{"formula": "ScLiZnAl intermetallic", "sg": "#216", "xc": "PBEsol+SOC", "volume [A^3/atom]": 15.7}
{"formula": "AgBeAs", "sg": "P63/mmc", "xc": "GGA-PBEsol", "remark": "without LO-TO splitting", "top zone-centre optical mode [1/cm]": 586}
{"formula": "AgInS₂ (AIS)", "sg": "#160", "xc": "GGA-PBEsol", "remark": "without LO-TO splitting", "top zone-centre optical mode [1/cm]": 322}
{"formula": "Zr2Se", "sg": "P63/mmc", "xc": "HISS", "average DOS within approximately ±0.2 eV of the Fermi level [states/eV per atom]": 0.382}